Computed values

Within r2SCAN+rVV10, a 2-atom Ag cluster on bare Ti-terminated TiN(111) (lowest-lying isomer found, unreacted with the support) (remark: this method missed its lab check; the program warned about an electronic state; the slab's magnetism may be an artefact) is found to have a −E_form per atom of the adsorbed cluster, relative to isolated adatoms (positive = stable) of 0.08 eV, an E_(N−1) + E1 − EN (adsorbed clusters and isolated adatom) of 0.17 eV, an energy per atom above the bulk-metal reference of -0.14 eV and an average binding energy per atom of the supported cluster, free-atom reference (positive = bound) of 3.31 eV. the dissociation of adsorbed N2H4 into adsorbed NH2NH and H on NH-precovered Rh(111) (4.0 NH per nm²) (periodic surface cell of 1.01 square nanometres) was studied in rev-vdW-DF2 (remark: not checked against measurements), where its ΔE_rxn (species adsorbed separately) equals -0.20 eV. Bis(ethylbenzene)molybdenum adsorbed on a full inhibitor layer of acetylacetone (enol) (bound by Hacac → C5H7O2* + ½ H2; 2.7 per nm²) on bare W(110) (1.48 nm² cell) was studied in r2SCAN+rVV10 (remark: not checked against measurements), where its non-dissociative adsorption energy (negative if bound) equals -0.76 eV. Within PBE0-D3(BJ)//ωB97X-D3(BJ), gaseous ReO2 (name: rhenium dioxide) (remark: not checked against measurements; a ground state's spin is unsure) is found to have an adiabatic IP of 9.30 eV. interstitial H in amorphous In-Ga oxide (In:Ga = 2:1) (mean over O sites bonded to 4 In) was studied in DFT (r2SCAN) (remark: a learned potential made the glass; not checked against measurements), where its ΔE_site relative to the average oxygen site (charge +1) equals 0.09 eV. The reaction HfCp(NMe2)3 → C11H22HfN3* + H* (by C-H scission; HfCp(NMe2)3 = (cyclopentadienyl)tris(dimethylamido)hafnium) at a full inhibitor layer of HCOOH (bound by HCOOH → CHO2* + ½ H2; 7.6 per nm²), less one molecule per cell, on Ru(0001) (clean surface) (1.57 nm² periodic slab model) was studied in r2SCAN+rVV10 (remark: an unconfirmed saddle; the inhibitors move aside, over an unknown barrier), where its q_Bader of the reacting Ru atom at the transition state equals 0.06 e, its q_Bader of the reacting C atom at the transition state equals 0.60 e and its q_Bader of the reacting H atom at the transition state equals -0.15 e. Within ωB97X-D3(BJ), the activated complex of the bimolecular gas-phase abstraction in which RhCl(PF3)2 and CH3 react to form Rh(PF3)2 and CH3Cl (via the spin-doublet route) is found to have a length of the Rh-Cl bond being cleaved of 2.35 Å, a Mayer bond order (MBO) of the Rh–Cl bond being broken of 0.55, a r(C–Cl) for the bond being formed of 2.08 Å and a Mayer's bond order for the nascent carbon-chlorine bond of 0.60. Within rev-vdW-DF2, AlH2Br adsorbed on Mo(110) (remark: this method missed its lab check on binding energies; some starts fell apart, so it may be short-lived) is found to have an adsorption free energy in the harmonic approximation at 200 °C and 10 Pa of -1.85 eV, an adsorption free energy in the harmonic approximation at 300 °C and 10 Pa of -1.59 eV and an adsorption free energy in the harmonic approximation at 400 °C and 10 Pa of -1.34 eV.